DFT results

Crystal  Symmetry  System  Method  Remark  Result
Al₂B₃As₃Sb₂  C2, No. 5  -  r²SCAN+D3(BJ)-ATM+SOC  -  density of states within about 0.4 eV of the Fermi level 0.073 states/eV per atom
InGa₂Te₃ (indium gallium telluride)  Cm, No. 8  2D form, 2L  r²SCAN+D3(BJ)  -  hole mass (harmonic mean over directions) 0.705 m_e
La₅InTe₄ (lanthanum indium telluride)  I4/m, No. 87  V_{La}⁰ (next to 1 In and 5 Te), relative to the pure elements, supercell of 30 atoms  HSE06  doubtful: it includes the strain energy of another functional's geometry  defect formation energy 2.56 eV
ScTiSi (scandium titanium silicide)  -  slab model of the (001) surface, roughly 7 angstroms thick, using the ordered phase's crystallographic axes, outermost scandium atoms replaced by yttrium  PBEsol  -  density of states within about 0.2 eV of the Fermi level 0.773 states/eV per atom
Sr-Sc-Au-Zn compound SrScAu₂Zn₂  C2/m, No. 12  -  SevenNet-l3i5 (machine-learned potential)  -  bulk modulus 57 GPa
D019 SnTi₃  -  Ag_{Sn}, dopant: Ag, 16.7%  HISS  doubtful: the average over energy may be far from the value at the Fermi level itself, and can even change the other way  density of states within about 0.4 eV of the Fermi level 0.607 states/eV per atom
YbFe4Ge2  P42/mnm  (100) surface, 10.6 Å film  HSE06  -  density of states within about 0.2 eV of the Fermi level 0.449 states/eV per atom; spin polarisation near the Fermi level -25.59 %; largest spin moment on one atom 2.943 μB
Cd₂Hg₂ZnS₅ (cadmium mercury zinc sulfide)  Cm, No. 8  (010) surface plane, 6.1 Å slab  SOGGA  -  electron affinity 4.25 eV
Nb-W compound NbW  Amm2, No. 38  (010) surface plane, 11.2 Å slab  HSE12s  -  work function 3.73 eV
BaRu₂Ge₂ (barium ruthenium germanide)  Fddd, No. 70  (100) surface plane, 9.5 Å slab  AM05  -  density of states within about 0.2 eV of the Fermi level 0.830 states/eV per atom
TaWMo₂Se₈ (tantalum tungsten molybdenum selenide)  Imm2, No. 44  Al_{Mo}, substituted fraction x = 1/4  rVV10  -  substitution energy 2.49 eV
tetragonal PbTiO3  P4mm  Sc substituting for Pb, 1 in 8  HSE06  -  substitution energy -3.89 eV